the first transition state in the aqueous cleavage of the Si-Si bond of SiH(SiH3)2-SiH3 (a cluster model of silicon) by HF2⁻ (no further explicit waters, etchant at 1 mol/L, direct path with no adduct; at this point: Si-F forms and Si-Si breaks) was studied in ωB97M-V/SMD//B3LYP-D4, where its Si-Si Wiberg bond order (bond to the leaving group) equals 0.51, its intrinsic atomic orbital charge on the central Si equals 0.53 e, its intrinsic atomic orbital charge on the leaving Si equals -0.06 e and its Si-F Wiberg bond order (forming bond) equals 0.40.